Q: What does PBE+D4 give for Al2SeS in #160 (+1.2% (0001) biaxial strain)?
A: The directional harmonic mean hole mass ⟨1/m_h*⟩⁻¹ is 0.462 mₑ, the energy difference ΔE with respect to the unstrained lattice is 2.536 meV atom⁻¹ and the half-trace of the in-plane stress tensor (compression negative) is 1.452 GPa.

Q: What does GFN1-xTB (tight binding) give for TiO2(B) in #12 (+3.6% strain along [010], no Poisson relaxation) (remark: doubtful)?
A: The directional harmonic mean hole mass ⟨1/m_h*⟩⁻¹ is 4.145 mₑ.
In the lab, unstrained TiO2 (anatase, I41/amd) shows a hole mass of 0.8 m_e.

Q: What does optB86b-vdW give for Ba2TiSnO6 in #25 (remark: doubtful)?
A: The directional harmonic mean hole mass ⟨1/m_h*⟩⁻¹ is 1.151 mₑ.

Task: estimate the GGA-PBEsol result for Li2TaNbO6 in #146.
Answer: directional harmonic mean hole mass ⟨1/m_h*⟩⁻¹ 2.086 mₑ